First-principles data

Compound  Symmetry  Functional  Result
Ca3W2P6  I4/mmm  DFT (r2SCAN)  density 4.527 g/cm³; mean distance to the nearest neighbour 2.472 Å; lattice constant a 4.531 Å; lattice constant c 24.07 Å; mean distance from the P site to its first shell of neighbours 2.353 Å
Sc2In2C  R-3m  DFT (r2SCAN)  density 5.446 g/cm³; mean distance to the nearest neighbour 2.503 Å; lattice constant a 3.363 Å; lattice constant c 30.97 Å; mean distance from the C site to its 6 nearest neighbours 2.288 Å
Au4Se4Br3F  P1  DFT (r2SCAN)  density 6.648 g/cm³; mean distance to the nearest neighbour 2.348 Å; lattice constant a 6.046 Å; lattice constant b 7.420 Å; lattice constant c 8.021 Å; mean distance from the F site to its first shell of neighbours 1.979 Å
CuAgGeS2Te  P1  DFT (r2SCAN)  density 5.260 g/cm³; mean distance to the nearest neighbour 2.355 Å; mean distance from Ag to its 4 nearest neighbours 2.624 Å; mean distance from Cu to its 4 nearest neighbours 2.383 Å